DFT results

r²SCAN gives barium samarium tantalate (space group Pn-3, #201) (remark: 4f moments left out) a magnetic moment of 0.0 μB/atom.